Within optB88-vdW, trigonal tantalum platinum selenide (TaPtSe$_4$) (P-3m1) is found to have an electronic DOS in a window of about ±0.4 eV centered on the Fermi energy of 0.335 states/eV per atom.